orthorhombic Au₂O₃ (Fdd2, No. 43) by PBEsol -> CBM effective mass 0.93 mₑ
α-NaH₂N (Fddd, No. 70), under uniaxial strain of +3% in the [001] direction by PBEsol+D3(BJ) -> CBM effective mass 0.40 mₑ
orthorhombic TiSiO₄ (Cmmm, No. 65) by LDA -> CBM effective mass 0.81 mₑ
ordered SnS₁.₅Se₀.₅, nanosheet by r2SCAN (remark: doubtful) -> CBM effective mass 0.36 mₑ
monoclinic PdBr₂ (C2/c, No. 15), shear strain of +1.2% between the [001] and [010] directions by GLLB-SC -> CBM effective mass 0.60 mₑ
rock-salt PbS by GLLB-SC -> CBM effective mass 0.20 mₑ; vs observed: electron mass = 0.16 m_e (300 K, n-type, 1-17e17 cm-3, apparent Faraday mass assuming spherical energy surfaces, Faraday rotation)
thortveitite-type V₂Cd₂O₇, -1.2% equibiaxial strain in (001) by r2SCAN -> CBM effective mass 1.59 mₑ
trigonal ordered Cd₀.₅Zn₀.₅Te (P3m1, No. 156), pressurized to 6 GPa by r2SCAN+SOC -> CBM effective mass 0.13 mₑ
cubic HfPbBa₂O₆ (Fm3̄m, No. 225) by PBEsol (remark: doubtful) -> CBM effective mass 0.32 mₑ
orthorhombic WSnO₅ (Pmn2₁, No. 31) by PBE -> CBM effective mass 0.74 mₑ
monoclinic ordered Sn₀.₅Ge₁.₅SiN₄ (Pm, No. 6), uniaxially strained by +1.6% along [010], zero transverse strain by PBEsol -> CBM effective mass 0.29 mₑ
monoclinic ordered AlTa₀.₅Nb₀.₅O₄ (Cm, No. 8) by PBEsol -> CBM effective mass 1.44 mₑ
monoclinic Sn₂BiKO₆ (C2/m, No. 12) by r2SCAN+D3(BJ) -> CBM effective mass 0.42 mₑ
SiC (P3m1), +3% biaxial strain in the (10-10) plane, other dimensions held by PBE+D3(BJ) -> CBM effective mass 0.36 mₑ; vs observed: unstrained SiC (α, P63mc): electron mass = 0.62 m_e (weighted average over directions)
tetragonal ZrGeO₄ (I4̄m2, No. 119), pressurized to 4 GPa by PBE -> CBM effective mass 0.62 mₑ
trigonal MoSnCaO₆ (P312, No. 149) by r2SCAN -> CBM effective mass 0.87 mₑ
orthorhombic InScYN₃ (Imm2, No. 44) by optB88-vdW -> CBM effective mass 0.41 mₑ
orthorhombic H₂HgGeO₄ (Pmc2₁, No. 26), lattice parameters set to H₂HgSiO₄ values by PBEsol (remark: doubtful: a control may not isolate what it is meant to, or may not be quite as described) -> CBM effective mass 0.27 mₑ
Ga4P3As (Amm2) by PBEsol -> CBM effective mass 0.08 mₑ
trigonal Ga₂InBN₄ (P3m1, No. 156) by rev-vdW-DF2 -> CBM effective mass 0.18 mₑ
pyrargyrite (Ag₃SbS₃), -1.6% equibiaxial strain in (0001) by PBEsol -> CBM effective mass 0.42 mₑ
Mg2HfSiO6 (R3) by PBE -> CBM effective mass 0.55 mₑ
RbNaBi2F8 (P2/m) by WC (remark: doubtful) -> CBM effective mass 1.34 mₑ
Si2N2O (Cmc21), +2% uniaxial strain along [100] by SCAN -> CBM effective mass 0.45 mₑ
tetragonal Ti₂CaSr₂O₇ (I4mm, No. 107), under uniaxial strain of -0.75% in the [001] direction by PBE -> CBM effective mass 0.62 mₑ
tetragonal ordered Sn₀.₂₅Si₀.₇₅O₂ (P4̄m2, No. 115) by revPBE+D3 -> CBM effective mass 1.16 mₑ
triclinic ordered Hf₀.₇₅Zr₀.₂₅O₂ (P1̄, No. 2) by PBE -> CBM effective mass 0.91 mₑ
Tl3SbTe3 (R3m), +1.5% shear strain between [1-100] and [0001] by PBE -> CBM effective mass 0.20 mₑ
Na6SiWO8 (P2), +1% biaxial strain in the (100) plane, other dimensions held by LDA (remark: doubtful) -> CBM effective mass 3.52 mₑ
orthorhombic Ti₂SnBa₃O₉ (Cmmm, No. 65) by r2SCAN -> CBM effective mass 2.22 mₑ
ScGeBiTe₄, nanosheet by r2SCAN -> CBM effective mass 0.51 mₑ
La2ScAlO6 (C2/m) by r2SCAN+rVV10 -> CBM effective mass 0.89 mₑ